Calculated properties

| Crystal | Space group | Functional | Volume [Å³ per atom] |
|---|---|---|---|
| KNaLaAg(BO3)2 | P21/c | r²SCAN | 14 |
| Sn2Sb (tin antimonide) | P-3m1 | r2SCAN+rVV10 | 29 |